When a (001)-oriented surface of Y2ScMgO (P4/mmm) (top layer ScMg, then Y2O) is calculated with r2SCAN, the work function Φ is 2.88 eV.